r²SCAN+rVV10 predicts that the band of the bend of CH bonded to two C and Zr (mixed with the C-C stretch of CH bonded to two C and Zr; the highest in wavenumber of 6 such; 2 modes per cell) at the reacting site after the step O-SiMe3* + ZrCp(NMe2)3 → O-Zr(C5H5)(NMe2)2* + SiMe3(NMe2) (earlier: SiMe3(NMe2) binds at O-H and loses NMe2 as HNMe2) on hydroxylated α-cristobalite SiO2(101) (single silanols, 4.9 OH/nm²) (in-plane cell area of 1.6 nm²) (remark: such values missed their lab check in r2SCAN+rVV10; the product may have lower forms) has a mean harmonic wavenumber weighted by IR intensity of 1468 1/cm and a harmonic frequency with H replaced by D of 1353 1/cm.